First-principles data

When the band of the Hf-O stretch of O bonded to C and Hf (mixed with the antisymmetric Hf-O stretch of O bonded to C and two Hf; one mode per cell) at the reacting site after the step O-H* + Hf(OMe)4 → O-Hf(OMe)3* + MeOH on hydroxylated monoclinic HfO2(-111), with 2.3 terminal OH and 2.3 bridging OH per nm² (1.3 nm² cell) is calculated with r2SCAN+rVV10 (remark: the product may have lower forms), the portion of the band attributable to the stated motion is 45 %.
When a single Ni adatom at a square-microfacet (A-type) step on the Ag(111) surface is calculated with transition-state theory on r2SCAN+rVV10 (remark: this method missed its lab check on barriers; functionals disagree on its spin), the step-down hop rate per path at 25 °C is 21000 s⁻¹, the step-down hop rate per path at 100 °C is 860000 s⁻¹, the step-down hop rate per path at 250 °C is 6e+07 s⁻¹ and the step-down hop rate per path at 400 °C is 6.3e+08 s⁻¹.
When the aqueous cleavage of the Si-Ge bond of SiF3-Ge(SiH3)3 (a cluster model of SiGe) by HF (3 further explicit waters, etchant at 1 mol/L, associative path) is calculated with LC-ωPBE-D3(BJ)/SMD//B3LYP-D4 (remark: this method missed its lab check; in ωB97M-V/SMD it lies below a neighboring minimum, so is no barrier from that side), the ΔG‡(TS1) vs. separated reactants (Si–F formation + H transfer, 25 °C) is 27.4 kJ mol⁻¹ and the third transition-state free energy at 25 °C for silicon–oxygen bond formation with hydrogen transfer, referenced to infinitely separated reactants is 69.3 kJ mol⁻¹.
We ran r2SCAN+rVV10 on rev-vdW-DF2 geometries on an ordered monolayer of the carboxylic acid C13H23F3O2 (R-COOH → RCOO* + ½ H2, R = 12,12,12-trifluorododecyl) on bare Ni(111) (3.21 molecules per nm², 1 per cell) (remark: this kind of calculation missed its lab check; such changes were mostly too negative) and found that its change in work function after coating (Δφ) is -0.42 eV.
When Y_Zr–W_Hf in Hf1 O4 Zr1 (No. 7) (alloy with ordered site occupancies, energetically preferred defect structure taken separately for each charge) is calculated with HSE06 (remark: the supercell may bias an open shell's anisotropy; it may have changed its form; not checked against measurements), the (0/-1) charge transition level above the VBM at +2% biaxial strain in the (001) plane is 3.733 eV.
When an intermediate of the gas-phase protolysis Mo(CH2CHCH2)4 + HCl → Mo(CH2CHCH2)3Cl + CH3CHCH2 (singlet, whose only reacting bonds are the old Mo-C and the new H-C) is calculated with ωB97X-D3(BJ), the H-C bond distance (bond that forms during the reaction) is 1.15 angstrom and the H–C Mayer BO (bond made in the reaction) is 0.74.
We ran optB86b-vdW on r2SCAN geometries on niobium diffusing by the vacancy mechanism in cubic Al2 Pt1 (No. 225) (on the Al sublattice, in a pair with one Al vacancy) (remark: not checked against measurements) and found that its binding energy of the solute–vacancy pair (positive values mean binding) is 0.11 eV.
We ran HSE06 on Fᵢ–Zn_Ga in hexagonal GaN (charge -1, spin 1/2, about Cs symmetry, nucleus: Ga with 4 N at 1.89 to 1.96 Å, 1.89 Å from the atom with the most spin) (remark: the isotropic part lacks core polarization) and found that its ⁶⁹Ga isotropic hyperfine coupling is -103 MHz and its b(⁶⁹Ga) (axial hf term, A∥ = a + 2b) is 2.56 MHz.